DFT results

When Pt on Ge's site in zinc-blende GeSi [F-43m] (ordered model, neutral, 1e20 defects/cm³) is calculated with PBEsol (partly with r2SCAN force constants) + T-matrix and Boltzmann transport (remark: the same calculation in r2SCAN missed its lab check; rough, as its electronic state depends on the k-points; the real, disordered material conducts heat much less well; rough, as an atom is too loosely held to be harmonic; the force constants are rough), the lattice thermal conductivity at 300 K with a boundary scattering length of 20 nm is 6.49 W m-1 K-1, the lattice thermal conductivity at 300 K with a boundary scattering length of 100 nm is 11.5 W m-1 K-1 and the lattice thermal conductivity at 300 K with a boundary scattering length of 1000 nm is 15.2 W m-1 K-1.
We ran r2SCAN + T-matrix and Boltzmann transport on a B atom occupying a C lattice site (B_C) in β-SiC (charge state -1, free-carrier scattering neglected, defect concentration 1 × 10²⁰ cm⁻³) (remark: this method missed its lab check on dopants that give free carriers; the change in the bonds probably reaches beyond the atoms calculated) and found that its lattice thermal conductivity κ_L at 300 K in the mass-only approximation for defect scattering is 504 W m-1 K-1.
When an As atom occupying a Zn lattice site (As_Zn) in ZnInGaO₄ [R3m] (ordered host, 1×10²⁰ defects per cm³ in charge state +1, excluding free-carrier scattering) is calculated with r2SCAN + T-matrix and Boltzmann transport (remark: this method missed its lab check on dopants that give free carriers; the defect's scattering is probably a little low; the real, disordered material conducts heat much less well), the in-plane (⊥ c) lattice thermal conductivity at 300 K is 19.0 W m-1 K-1 and the lattice thermal conductivity along the c axis at 300 K is 14.6 W m-1 K-1.
When the zinc monovacancy (V_Zn) in ZnO (q = -2, defect density 1×10²⁰ cm⁻³, without phonon-carrier scattering, orientational average) is calculated with HSE06 (partly with r2SCAN force constants) + T-matrix and Boltzmann transport (remark: the same calculation in r2SCAN missed its lab check on dopants that give free carriers; the defect's scattering is probably a little low; a lower structure may have been missed; this charge state may not be the stable one; rough, as an atom is too loosely held to be harmonic), the lattice thermal conductivity at 300 K with a boundary scattering length of 20 nm is 7.97 W m-1 K-1, the lattice thermal conductivity at 300 K with a boundary scattering length of 100 nm is 12.8 W m-1 K-1 and the lattice thermal conductivity at 300 K with a boundary scattering length of 1000 nm is 18.4 W m-1 K-1.
When Ga on In's site in bixbyite In2O3 [Ia-3] (S6-symmetric In site, charge +2, no free-carrier scattering) is calculated with HSE06 (partly with r2SCAN force constants) + T-matrix and Boltzmann transport (remark: the same calculation in r2SCAN missed its lab check on dopants that give free carriers; the defect's scattering is probably a little low; rough, as it's largely extrapolated to long waves; rough, as an atom is too loosely held to be harmonic), the κ_lat(300 K) at a defect concentration of 1×10²¹ cm⁻³ is 4.76 W m-1 K-1.
When a Cl atom occupying a N lattice site (Cl_N) in BN [F4̄3m] (1 × 10²⁰ cm⁻³ defects in the +1 charge state, 1 unpaired electron each, excluding scattering by free carriers) is calculated with PBEsol (partly with r2SCAN force constants) + T-matrix and Boltzmann transport (remark: the same calculation in r2SCAN missed its lab check on dopants that give free carriers; the defect's scattering is probably a little low; leaves out scattering by the defect's spin or reorientation; rough, as a distortion around the defect is nearly unstable; rough, as it relaxed to another structure than r2SCAN's; that move may be an artifact of one k-point), the lattice thermal conductivity at 300 K with a boundary scattering length of 20 nm is 55.0 W m-1 K-1, the lattice thermal conductivity at 300 K with a boundary scattering length of 100 nm is 128 W m-1 K-1 and the lattice thermal conductivity at 300 K with a boundary scattering length of 1000 nm is 213 W m-1 K-1.
We ran PBEsol (partly with r2SCAN force constants) + T-matrix and Boltzmann transport on a Hf atom occupying a Ga lattice site (Hf_Ga) in monoclinic Ga₂O₃ (Ga_oct site, charge state +1, n_def = 1 × 10²⁰ cm⁻³, scattering by free carriers not included, isotropic average) (remark: the same calculation in r2SCAN missed its lab check on dopants that give free carriers) and found that its lattice thermal conductivity κ_L at 300 K in the mass-only approximation for defect scattering is 14.6 W m-1 K-1.
We ran PBEsol (partly with r2SCAN force constants) + T-matrix and Boltzmann transport on the H interstitial (Hᵢ) in cubic diamond (C) (charge state q = 0, spin S = 1/2, defect density 1×10²⁰ cm⁻³) (remark: the same calculation in r2SCAN missed its lab check; leaves out scattering by the defect's spin or reorientation; from a small supercell, whose images affect the defect strongly) and found that its κ_L (300 K, massless defect, IFC perturbation only) is 1270 W m-1 K-1.
When a Zn substitutional (Zn_Si) in Si (neutral defect with 2 unpaired electrons, concentration 1 × 10²⁰ cm⁻³) is calculated with PBEsol (partly with r2SCAN force constants) + T-matrix and Boltzmann transport (remark: the same calculation in r2SCAN missed its lab check; leaves out scattering by the defect's spin or reorientation; rough, as its electronic state depends on the k-points), the lattice thermal conductivity κ_L at 300 K in the mass-only approximation for defect scattering is 93.2 W m-1 K-1 and the lattice thermal conductivity κ_L at 300 K including only the force-constant perturbation of the defect is 71.7 W m-1 K-1.
We ran HSE06 (partly with r2SCAN force constants) + T-matrix and Boltzmann transport on Mo on Al's site in zinc-blende AlP [F-43m] (charge +1, 2 unpaired electrons, no free-carrier scattering, 1e20 defects/cm³) (remark: the same calculation in r2SCAN missed its lab check on dopants that give free carriers; leaves out scattering by the defect's spin or reorientation) and found that its lattice thermal conductivity κ_L at 300 K in the mass-only approximation for defect scattering is 52.0 W m-1 K-1.
We ran r2SCAN + T-matrix and Boltzmann transport on a Fe atom occupying an Al lattice site (Fe_Al) in alpha-Al₂O₃ (charge q = 0, 2S = 5, n_def = 1×10²⁰ cm⁻³, direction-averaged) (remark: this method missed its lab check; leaves out scattering by the defect's spin or reorientation) and found that its lattice thermal conductivity κ_L at 300 K in the mass-only approximation for defect scattering is 36.4 W m-1 K-1 and its lattice thermal conductivity κ_L at 300 K including only the force-constant perturbation of the defect is 38.1 W m-1 K-1.
We ran PBEsol (partly with r2SCAN force constants) + T-matrix and Boltzmann transport on the oxygen monovacancy (V_O) in rutile SnO₂ (q = +2, without phonon-carrier scattering, orientational average) (remark: the same calculation in r2SCAN missed its lab check on dopants that give free carriers; the defect's scattering is probably a little low; a lower structure may have been missed; this charge state may not be the stable one) and found that its κ_L at 300 K with 1 × 10¹⁷ defects/cm³ is 38.4 W m-1 K-1, its lattice thermal conductivity at 300 K for a defect concentration of 1 × 10¹⁸ cm⁻³ is 38.2 W m-1 K-1, its lattice heat conductivity for 1 × 10¹⁹ defects per cubic centimeter at 300 K is 36.8 W m-1 K-1, its 300 K lattice thermal conductivity at a defect density of 1E20 cm-3 is 28.1 W m-1 K-1 and its κ_lat(300 K) at a defect concentration of 1×10²¹ cm⁻³ is 12.8 W m-1 K-1.